| Formula | System | Functional | Remark | Thermodynamic energy threshold E_thr at 0 K [eV] |
|---|---|---|---|---|
| gas-phase ion-pair formation e⁻ + BMe3(PMe3) → BMe2(PMe3)⁺ + CH3⁻ + e⁻ | - | r2SCAN-D4//ωB97X-D3(BJ) | not checked against measurements | 8.27 |
| the gas-phase ion-pair formation e⁻ + ZrCp(NMe2) → Zr(NMe2)⁺ (rearranged) + Cp⁻ + e⁻ | - | CCSD(T)//ωB97X-D3(BJ) | not checked against measurements | 8.47 |
| gas-phase dissociative electron attachment e⁻ + CoEt(CO)4 → Co(CO)4 + C2H5⁻ | - | r2SCAN-D4//ωB97X-D3(BJ) | not checked against measurements; the double hybrid and the other functionals disagree | 1.99 |
| the gas-phase dissociative ionization e⁻ + Mo(C2Me2)(CO)5 → Mo(CO)5⁺ + MeC≡CMe + 2 e⁻ | C2Me2: 2-butyne | ωB97M-V//ωB97X-D3(BJ) | not checked against measurements; far from the other functionals | 8.95 |